Calculated properties

With HSE06, we obtain for Sc6Cd5Si in Cmmm a computed band-gap energy of 0.00 eV.